Simulation summary

Crystal, Case, Method, Remark, Harm. freq. [cm-1]
α-cristobalite SiO₂(101) surface with 4.9 single silanol groups per nm², "band of the O-H stretch of OH bonded to Si (one mode per cell) at the reacting site after the step Sn-O-H* + HfCl4 → Sn-O-HfCl3* + HCl (earlier: SnCl4 binds at O-H and loses Cl as HCl, then H2O replaces the grafted group's Cl with OH, releasing HCl (three times)), cell covering 1.6 square nanometres", rev-vdW-DF2, such values missed their lab check in r2SCAN+rVV10; the product may have lower forms, 3674